DFT results

| Formula | Space group | Method | Remark | Formation enthalpy [eV per atom] | measured |
|---|---|---|---|---|---|
| α-LiFeO2-type lithium indium oxide | - | TPSS | doubtful: it includes the strain energy of another functional's geometry | -1.8 | - |
| monoclinic Sc2Bi2As3I3 | C2/m | LDA | doubtful: it includes the strain energy of another functional's geometry | -0.8 | - |
| Ti2V2SiGe3 | Fmm2 | PET-OMat-S (machine-learned potential) | - | -0.3 | - |
| tetragonal Nb4SiCN2 | I4/mmm | revPBE | - | -0.4 | - |
| monoclinic Ga8P6AsSb | Cm | PBE+D3 | doubtful: it includes the strain energy of another functional's geometry | -0.4 | - |
| monoclinic InAl4GaN6 | Cm | PET-MAD-S 1.6 (machine-learned potential) | - | -1.2 | - |
| monoclinic GaNbS2Se2 | Pm | LDA | doubtful: it includes the strain energy of another functional's geometry | -0.7 | - |
| cubic Rb2KCrF6 | Fm-3m | PBEsol | - | -2.8 | - |
| orthorhombic LuGaB4 | Cmmm | LDA | doubtful: it includes the strain energy of another functional's geometry | -0.3 | - |
| monoclinic HfZr3Se2S6 | C2 | PBEsol | doubtful: it includes the strain energy of another functional's geometry | -1.4 | - |
| monoclinic Sn4S5Se3 | Pm | LDA | doubtful: it includes the strain energy of another functional's geometry | -0.5 | - |
| monoclinic InAlO3 | Cc | PBEsol+D3(BJ) | doubtful: it includes the strain energy of another functional's geometry | -2.2 | - |
| monoclinic Hf2ZrS2Se2Te2 | C2 | r2SCAN+rVV10 | doubtful: it includes the strain energy of another functional's geometry | -1.5 | - |
| β-zirconium monosilicide | - | PBEsol | - | -1.0 | ZrSi (phase not stated): formation enthalpy -160 kJ/mol |
| monoclinic Co8AsP3 | Pm | PBEsol | doubtful | -0.5 | - |
| ZnB2CSi | Pmn21 | PET-MAD-S 1.6 (machine-learned potential) | doubtful: it relaxed to a cell whose proportions differ from the given one's by over 8% | 0.4 | - |